- NiCu2Ag (P4/mmm), on the lattice of NiCu2Zn: PBE magnetic moment 0.00 μB/atom
- double perovskite Ba2YNbO6, biaxial ε∥ = -0.75%, (001) plane: PBEsol (remark: doubtful) hole mass (harmonic mean over directions) 1.392 m_e
- orthorhombic HfSc (Cmmm): MS2 density of states within about 0.2 eV of the Fermi level 1.872 states/eV per atom
- NbP (P63/mmc), started as NiAs type: PBEsol density of states within about 0.2 eV of the Fermi level 0.402 states/eV per atom, shear modulus (Hill average) 115.7 GPa, Young's modulus (Hill average) 290.8 GPa, energy relative to the I41md structure 55.02 meV/atom, Poisson's ratio (Hill average) 0.257, longitudinal speed of sound in a polycrystal 7.300 km/s